Computed values

HgHfSe2 (R3m) was studied in r2SCAN+rVV10, where its atomic volume equals 27.1 Å3/atom.
Within r²SCAN, Ag2Au3Zn7 (P2/m) is found to have an electron occupation of the 4d subshell per silver atom of 9.9, a centroid of the occupied Ag 4d PDOS (E_F = 0) of -5.11 eV, an electron occupation of the 5d subshell per gold atom of 9.8, a centroid of the occupied Au 5d PDOS (E_F = 0) of -5.08 eV, an electron occupation of the 3d subshell per zinc atom of 10 and a centroid of the occupied Zn 3d PDOS (E_F = 0) of -7.78 eV.
Eu3Rh8B6 (Fmmm) was studied in r2SCAN+U, where its Curie temperature (Tc) equals 67 K, its T_MFA equals 98 K, its asymptotic Curie temperature equals 97 K and its magnon bandwidth equals 12 meV.
Within r²SCAN, Zr6CuAg (I4/mmm) is found to have a compression modulus of 105 GPa.
RbScSnCl6 (P312) was studied in r2SCAN+rVV10, where its band-gap shift per unit pressure equals -114 meV/GPa, its calculated hydrostatic deformation potential of the gap (dE_g/dlnV) equals 1.41 eV, its calculated a_V (lowest direct gap) equals 1.59 eV and its K equals 12.4 GPa.
Within r²SCAN, Cu6Ge (R-3m) (remark: elastically unstable) is found to have a single-crystal elastic constant C11 of 252 GPa, a single-crystal elastic constant C12 of 119 GPa, a single-crystal elastic constant C13 of 86.7 GPa, a single-crystal elastic constant C33 of 272 GPa, a single-crystal elastic constant C44 of 27.6 GPa and a single-crystal elastic constant C14 of 44.5 GPa.
NiZn (C2/m) was studied in r²SCAN, where its nearest-neighbour bond length d(Ni–Zn) equals 2.48 Å.
Mn3Fe2Ge3 (P63/mcm) was studied in r²SCAN, where its shear modulus equals 48.5 GPa, its modulus of elasticity in tension equals 127 GPa, its Poisson's ratio σ equals 0.31, its crystallographic density D_x equals 7.51 g/cm³, its K equals 112 GPa and its universal elastic anisotropy index equals 1.6.
Within r²SCAN, filled skutterudite CeFe4As12 is found to have an average Bader volume per Ce atom of 19.0 Å^3, an average Bader volume per Fe atom of 11.0 Å^3 and an average Bader volume per As atom of 18.3 Å^3.
Within r2SCAN+rVV10, Fr6H5I (C2/m) is found to have a distance to the convex hull of 46 meV/atom, a crystallographic density D_x of 5.35 g/cm³ and an energy of formation including the spin-orbit interaction of -0.436 eV atom⁻¹.
Within r²SCAN, LaMg11Cu (C2/m) is found to have a 400–700 nm absorption cross section per volume of a sphere in water in the small-particle limit of 13 μm²/μm³ and a 700–1350 nm absorption cross section per volume of a sphere in water in the small-particle limit of 2.8 μm²/μm³.
Within r2SCAN+U, FeP4O12 (P-1) is found to have a nearest-neighbour bond length d(P–O) of 1.49 Å and a nearest-neighbour bond length d(Fe–O) of 1.97 Å.
Ca3Ir2Zn (R-3c) was studied in r²SCAN, where its mean Bader effective charge Q_B of Ca equals 1.34 e, its mean Bader effective charge Q_B of Ir equals -1.74 e and its mean Bader effective charge Q_B of Zn equals -0.54 e.
Within r²SCAN, PdAu3In3Sn3 (P3m1) is found to have an interband part of Im ε(ω) at a photon energy of 3 eV of 8.6 and an interband part of Im ε(ω) at a photon energy of 5 eV of 4.4.
Within r2SCAN shifted to the HSE06 gap, CdB5O7F3 (Cmc21) is found to have an energy at which direct absorption first reaches 1 per micrometre of 7.09 eV, a calculated absorption threshold measured from the band-gap energy of 0.51 eV, an energy at which direct absorption first reaches 10 per micrometre of 7.49 eV, a direct absorption coefficient at 589 nm of 0.00 per μm and an ideal solar conversion efficiency of a 0.5 micron thick PV cell without phonon-assisted absorption of 0.0 %.
Within r²SCAN, wurtzite-derived Mg2PN3 is found to have a ratio of bulk to shear moduli (K/G) of 1.72, a speed of longitudinal sound waves of 9.60 km s⁻¹, a transverse wave speed c_T of 5.50 km s⁻¹, an average elastic wave velocity v_m of 6.11 km s⁻¹, a Debye temperature (Θ_D) of 823 K and a κ_ph,min of 2.3 W/m-K.
Within r2SCAN+rVV10, Sr4PtAsO (I4mm) is found to have an electric field gradient (EFG) V_zz at arsenic nuclei of -3.80 ×10²¹ V/m², an asymmetry parameter η of the As EFG tensor of 0.00, an As quadrupolar coupling constant C_Q (absolute value) of 28.6 MHz, a max. NQR freq. (As) of 14.3 MHz, an electric field gradient (EFG) V_zz at oxygen nuclei of 3.99 ×10²¹ V/m² and an asymmetry parameter η of the O EFG tensor of 0.00.
Within r2SCAN+U, TlCoCl3 (thallium cobalt trichloride) (Pbca) is found to have a single-crystal elastic constant C44 of 10.3 GPa, a single-crystal elastic constant C55 of 3.4 GPa and a single-crystal elastic constant C66 of 4.0 GPa.
Within r2SCAN shifted to the HSE06 gap, Cs3Ba(PO4)2 (C2/m) is found to have a calculated absorption threshold measured from the band-gap energy of 0.04 eV, an energy at which direct absorption first reaches 10 per micrometre of 0.52 eV and a direct absorption coefficient at 589 nm of 4.2 per μm.
TmNiSi2 (Cmcm) was studied in r²SCAN, where its average interband contribution to Im(ε) in the 800–2500 nm range equals 22.
Mn3Co (I4/mmm) was studied in r²SCAN, where its plasma frequency equals 2.95 eV, its RMS Fermi velocity equals 3.20 ×10⁵ m/s, its electrical resistivity times electron MFP equals 19.2 ×10⁻¹⁶ Ω m², its lowest Drude plasma frequency equals 2.05 eV, its highest plasma frequency ω_p in any direction equals 3.31 eV and its product of resistivity and electron mean free path along the most favourable axis equals 15.5 ×10⁻¹⁶ Ω m².
Within r²SCAN, Ba2NiIrGa6 (R-3m) (remark: metallic, and in good metals electrons carry most of the heat) is found to have a ratio of bulk to shear moduli (K/G) of 2.09, a speed of longitudinal sound waves of 4.19 km s⁻¹, a transverse wave speed c_T of 2.26 km s⁻¹, an average elastic wave velocity v_m of 2.52 km s⁻¹, a Debye temperature (Θ_D) of 270 K and a κ_ph,min of 0.63 W/m-K.
Within r²SCAN, LuPb3 (Pm-3m) is found to have a calculated band gap of 0.00 eV.
Within r2SCAN+U, AgMnO3 (Im-3) is found to have an unscreened plasma energy of the conduction electrons of 2.83 eV, an opaque-surface solar absorptance α_sol of 66 %, a fraction of daylight transmitted by a 10-nm-thick film of 52 % and an average interband contribution to Im(ε) in the 800–2500 nm range of 9.2.
Zr4BN (Imma) was studied in r²SCAN, where its nearest-neighbour bond length d(Zr–N) equals 2.28 Å and its nearest-neighbour bond length d(Zr–B) equals 2.33 Å.
Within r2SCAN+rVV10, C10H6N2O4 (P-1) is found to have a conduction-band effective mass of 10.00 m₀.
Ta2V4C3S3 (C2/c) was studied in r²SCAN, where its formation energy per atom equals -0.86 eV atom⁻¹.
Within r²SCAN, SmAg2Si2 (I4/mmm) is found to have an interband part of Im ε(ω) at a photon energy of 3 eV of 14 and an interband part of Im ε(ω) at a photon energy of 5 eV of 9.4.
Ti2ZnGa3 (Cmmm) was studied in r²SCAN, where its DOS at E_F equals 0.42 per eV per atom.
Within r²SCAN, SrAg12 (I4/mmm) is found to have a DOS at E_F of 0.30 per eV per atom.
Pd6CuSb (P4/mmm) was studied in r²SCAN, where its DOS at E_F equals 0.66 per eV per atom.
Within r²SCAN, NiPdAl2 (P4/mmm) is found to have an unscreened plasma energy of the conduction electrons of 7.37 eV, a lowest of the three principal unscreened plasma energies of 7.22 eV, a lowest plasmon energy of 18.21 eV, a localised surface plasmon Q factor (−ε_1/ε_2) for 633 nm light of 0.43, an opaque-surface solar absorptance α_sol of 34 % and a fraction of daylight transmitted by a 10-nm-thick film of 54 %.